Simulation summary

Within PBEsol, Reuss's bound at 300 K, SmCo2B2 in I4/mmm is found to have a PBEsol Reuss bulk modulus KR at 300 K of 145 GPa.
Within PBEsol, Reuss's bound at 300 K, LaFePO in P4/nmm is found to have a PBEsol Reuss bulk modulus KR at 300 K of 107 GPa.
Within PBEsol, Reuss's bound at 300 K, skutterudite BaRu4Sb12 is found to have a PBEsol Reuss bulk modulus KR at 300 K of 98.6 GPa.
Within PBEsol, Reuss's bound at 300 K, SrPd5P3 in Cmcm is found to have a PBEsol Reuss bulk modulus KR at 300 K of 131.1 GPa.